Calculated properties

r²SCAN run on CdCa3SrO5 (space group Cm, monoclinic) finished: D_calc = 4.66 g/cm^3, decomposition energy (negative if stable) = 20 meV atom⁻¹, energy of cohesion = 5.10 eV/atom
r2SCAN+U run on MgNi2O3 (space group R3m) finished: D_calc = 5.69 g/cm^3, decomposition energy (negative if stable) = 41 meV atom⁻¹